CaPdO3 [Cmcm]; LDA; electron effective mass m* 1.00 m_e
monoclinic ordered Hf$_{0.5}$Zr$_{0.5}$V$_{5}$ [C2/m], (001) plane strained biaxially by -1.6%; MACE-MPA-0 (machine-learned potential) (remark: without LO-TO splitting); maximum zone-center phonon frequency (no LO-TO splitting) 250 cm^-1